Computed values

D03 triiron aluminide ((111) in-plane biaxial strain of +2%, no out-of-plane cell relaxation) was studied in DFT-PBEsol, where its DOS within ~0.2 eV of E_F equals 0.912 states/eV per atom, its average electron speed at the Fermi level equals 2.424 10⁵ m/s, its spin polarisation in the vicinity of the Fermi level equals -49.46 %, its largest local magnetic moment (spin contribution) equals 2.364 Bohr magnetons, its MAE (positive for easy axis) equals -0.023 meV per atom and its magnetocrystalline anisotropy energy density (positive for an easy axis) equals -0.311 MJ/m³. Measurements on unstrained Fe3Al (D03, Fm-3m) find a magnetic anisotropy constant of -0.008 MJ/m³ (300 K, ordered). Measurements on unstrained Fe3Al (ordered bcc, Fm-3m) find an ordered moment of 2.14 μB (for Fe, Fe site with eight Fe neighbours). Sr2Au2PAs (P-6m2) (+2.4% uniaxial strain along [11-20]) was studied in GAM, where its energy relative to the unstrained structure equals 3.758 meV per atom and its uniaxial stress (tension positive) equals 2.075 GPa. Within DFT-HSE06, In3PAs2 (Immm) is found to have a DOS within ~0.2 eV of E_F of 0.477 states/eV per atom. Within DFT-HSE06, Ni7Si (P-6m2) is found to have a calculated band gap of 0.00 eV. Within DFT-PBEsol, ZrTa2Fe3 (P4/mmm) is found to have a lowest zone-center optical phonon frequency (negative if imaginary) of 69.69 cm^-1. Within revTPSS, Cd2Be3Se5 (I-4m2) is found to have a calculated band gap of 1.93 eV. Within rev-vdW-DF2, yellow mercury(II) iodide (#36) (remark: doubtful) is found to have an orientationally averaged effective hole mass (harmonic average) of 1.122 m₀. As measured, HgI2 (phase not stated) has a hole mass of 1.025 m_e (in the basal plane, polaron mass, at 5 K or lower, cyclotron resonance). Within DFT-HSE06, Ta3Ag2 (#139) is found to have a DOS within ~0.2 eV of E_F of 0.474 states/eV per atom. Within MACE-MPA-0 (machine-learned potential), double perovskite barium calcium tungsten oxide (#225) is found to have an isotropic aggregate V_P of 5.429 km s⁻¹, a S-wave velocity of the polycrystalline material of 3.077 km s⁻¹ and a Debye temperature (elastic) of 408.8 K. Within DFT-PBEsol, Ni3AgCuGa3 (#25) ((100)-plane biaxial strain: -1.5%) is found to have a mean atomic volume of 12.7 Å3/atom. Within DFT-PBEsol, ScLu5N6 (#12) is found to have a bulk modulus K of 188 GPa. Ca3HfSnO7 (I4mm) was studied in DFT-PBEsol, where its calculated band gap equals 3.07 eV.